First-principles data

TiN, H diffusing interstitially, path: the lowest for long-range travel
functional: RPBE
remark: a rival form or path lies close; not checked against measurements
lowest principal value of the elastic dipole difference, saddle point minus orientation-averaged ground state (positive = expansive): -0.4 eV
middle eigenvalue of ΔP = P_saddle − ⟨P_ground state⟩, with ⟨ ⟩ the average over orientations (positive for lattice expansion): 0.5 eV
largest principal value of the saddle-point elastic dipole tensor relative to the orientationally averaged ground-state dipole tensor (positive for lattice expansion): 0.5 eV

ZnO, Be diffusing interstitially, path: the lowest for long-range travel within one plane, charge +2
functional: r2SCAN
remark: not checked against measurements
lowest principal value of the elastic dipole difference, saddle point minus orientation-averaged ground state (positive = expansive): -6.2 eV
middle eigenvalue of ΔP = P_saddle − ⟨P_ground state⟩, with ⟨ ⟩ the average over orientations (positive for lattice expansion): -1.4 eV
largest principal value of the saddle-point elastic dipole tensor relative to the orientationally averaged ground-state dipole tensor (positive for lattice expansion): -0.1 eV

beta-SiC, V(C)-mediated B(C) diffusion, path: the lowest for long-range travel, charge +1
functional: PBEsol
remark: not checked against measurements
lowest principal value of the elastic dipole difference, saddle point minus orientation-averaged ground state (positive = expansive): -10.0 eV
middle eigenvalue of ΔP = P_saddle − ⟨P_ground state⟩, with ⟨ ⟩ the average over orientations (positive for lattice expansion): -5.1 eV
largest principal value of the saddle-point elastic dipole tensor relative to the orientationally averaged ground-state dipole tensor (positive for lattice expansion): 26.1 eV

monoclinic ZrO2, Mg diffusing interstitially, path: the lowest for long-range travel, charge +2
functional: r2SCAN
remark: a rival form or path lies close; not checked against measurements
lowest principal value of the elastic dipole difference, saddle point minus orientation-averaged ground state (positive = expansive): 1.7 eV
middle eigenvalue of ΔP = P_saddle − ⟨P_ground state⟩, with ⟨ ⟩ the average over orientations (positive for lattice expansion): 9.7 eV
largest principal value of the saddle-point elastic dipole tensor relative to the orientationally averaged ground-state dipole tensor (positive for lattice expansion): 20.9 eV

zinc-blende BN, C diffusing interstitially, path: the lowest for long-range travel, charge 0
functional: PBEsol
remark: a rival form or path lies close; not checked against measurements
lowest principal value of the elastic dipole difference, saddle point minus orientation-averaged ground state (positive = expansive): -13.0 eV
middle eigenvalue of ΔP = P_saddle − ⟨P_ground state⟩, with ⟨ ⟩ the average over orientations (positive for lattice expansion): -8.3 eV
largest principal value of the saddle-point elastic dipole tensor relative to the orientationally averaged ground-state dipole tensor (positive for lattice expansion): 20.2 eV

diamond cubic Si (space group Fd-3m), He migration by the interstitial mechanism, path: the lowest for long-range travel, charge 0
functional: PBEsol
remark: the same calculation in r2SCAN missed its lab check
lowest principal value of the elastic dipole difference, saddle point minus orientation-averaged ground state (positive = expansive): -2.7 eV
middle eigenvalue of ΔP = P_saddle − ⟨P_ground state⟩, with ⟨ ⟩ the average over orientations (positive for lattice expansion): 3.0 eV
largest principal value of the saddle-point elastic dipole tensor relative to the orientationally averaged ground-state dipole tensor (positive for lattice expansion): 3.0 eV

WC-type TaN, C diffusing interstitially, path: the lowest for long-range travel
functional: r2SCAN
remark: a rival form or path lies close; not checked against measurements
lowest principal value of the elastic dipole difference, saddle point minus orientation-averaged ground state (positive = expansive): -21.1 eV
middle eigenvalue of ΔP = P_saddle − ⟨P_ground state⟩, with ⟨ ⟩ the average over orientations (positive for lattice expansion): 1.2 eV
largest principal value of the saddle-point elastic dipole tensor relative to the orientationally averaged ground-state dipole tensor (positive for lattice expansion): 10.1 eV

zinc-blende SiGe (space group F-43m), Br migration by the interstitial mechanism, an ordered alloy, path: the lowest for long-range travel, charge -1
functional: HSE06
remark: a rival form or path lies close; not checked against measurements
lowest principal value of the elastic dipole difference, saddle point minus orientation-averaged ground state (positive = expansive): -6.9 eV
middle eigenvalue of ΔP = P_saddle − ⟨P_ground state⟩, with ⟨ ⟩ the average over orientations (positive for lattice expansion): -0.2 eV
largest principal value of the saddle-point elastic dipole tensor relative to the orientationally averaged ground-state dipole tensor (positive for lattice expansion): 8.9 eV

InP, H diffusing interstitially, path: the lowest for long-range travel, charge +1
functional: HSE06
remark: the same calculation in r2SCAN missed its lab check
lowest principal value of the elastic dipole difference, saddle point minus orientation-averaged ground state (positive = expansive): -9.0 eV
middle eigenvalue of ΔP = P_saddle − ⟨P_ground state⟩, with ⟨ ⟩ the average over orientations (positive for lattice expansion): -1.8 eV
largest principal value of the saddle-point elastic dipole tensor relative to the orientationally averaged ground-state dipole tensor (positive for lattice expansion): -1.6 eV

CuAu-I ordered In0.5Ga0.5As (space group P-4m2, No. 115), Mn diffusing interstitially, an ordered alloy, path: the lowest for long-range travel within one plane, charge +2
functional: PBEsol
remark: not checked against measurements
lowest principal value of the elastic dipole difference, saddle point minus orientation-averaged ground state (positive = expansive): 0.5 eV
middle eigenvalue of ΔP = P_saddle − ⟨P_ground state⟩, with ⟨ ⟩ the average over orientations (positive for lattice expansion): 1.0 eV
largest principal value of the saddle-point elastic dipole tensor relative to the orientationally averaged ground-state dipole tensor (positive for lattice expansion): 2.5 eV

hcp Co (space group P63/mmc, No. 194), B diffusing interstitially, path: the lowest for long-range travel within one plane
functional: PBEsol
remark: the same calculation in RPBE missed its lab check
lowest principal value of the elastic dipole difference, saddle point minus orientation-averaged ground state (positive = expansive): -4.7 eV
middle eigenvalue of ΔP = P_saddle − ⟨P_ground state⟩, with ⟨ ⟩ the average over orientations (positive for lattice expansion): -0.3 eV
largest principal value of the saddle-point elastic dipole tensor relative to the orientationally averaged ground-state dipole tensor (positive for lattice expansion): 10.6 eV

Ge, B diffusing interstitially, path: the lowest for long-range travel, charge +1
functional: PBEsol
remark: a rival form or path lies close; the same calculation in r2SCAN missed its lab check
lowest principal value of the elastic dipole difference, saddle point minus orientation-averaged ground state (positive = expansive): -1.6 eV
middle eigenvalue of ΔP = P_saddle − ⟨P_ground state⟩, with ⟨ ⟩ the average over orientations (positive for lattice expansion): -1.6 eV
largest principal value of the saddle-point elastic dipole tensor relative to the orientationally averaged ground-state dipole tensor (positive for lattice expansion): 4.7 eV

HfZrO4 (space group Pc), Al migration by the interstitial mechanism, an ordered alloy, path: the lowest for long-range travel along one line, charge +3
functional: HSE06
remark: a rival form or path lies close; not checked against measurements
lowest principal value of the elastic dipole difference, saddle point minus orientation-averaged ground state (positive = expansive): -14.2 eV
middle eigenvalue of ΔP = P_saddle − ⟨P_ground state⟩, with ⟨ ⟩ the average over orientations (positive for lattice expansion): -6.2 eV
largest principal value of the saddle-point elastic dipole tensor relative to the orientationally averaged ground-state dipole tensor (positive for lattice expansion): 9.4 eV

A-La2O3, Na diffusing interstitially, path: the lowest for long-range travel within one plane, charge +1
functional: HSE06
remark: not checked against measurements
lowest principal value of the elastic dipole difference, saddle point minus orientation-averaged ground state (positive = expansive): 3.4 eV
middle eigenvalue of ΔP = P_saddle − ⟨P_ground state⟩, with ⟨ ⟩ the average over orientations (positive for lattice expansion): 6.3 eV
largest principal value of the saddle-point elastic dipole tensor relative to the orientationally averaged ground-state dipole tensor (positive for lattice expansion): 16.2 eV

m-HfO2, V(Hf)-mediated Nb(Hf) diffusion, path: the lowest for long-range travel along one line, charge -3
functional: HSE06
remark: a rival form or path lies close; not checked against measurements
lowest principal value of the elastic dipole difference, saddle point minus orientation-averaged ground state (positive = expansive): -7.6 eV
middle eigenvalue of ΔP = P_saddle − ⟨P_ground state⟩, with ⟨ ⟩ the average over orientations (positive for lattice expansion): 9.2 eV
largest principal value of the saddle-point elastic dipole tensor relative to the orientationally averaged ground-state dipole tensor (positive for lattice expansion): 13.6 eV

MgO, B diffusing interstitially, path: the lowest for long-range travel, charge +3
functional: r2SCAN
remark: not checked against measurements
lowest principal value of the elastic dipole difference, saddle point minus orientation-averaged ground state (positive = expansive): -7.0 eV
middle eigenvalue of ΔP = P_saddle − ⟨P_ground state⟩, with ⟨ ⟩ the average over orientations (positive for lattice expansion): 4.8 eV
largest principal value of the saddle-point elastic dipole tensor relative to the orientationally averaged ground-state dipole tensor (positive for lattice expansion): 20.6 eV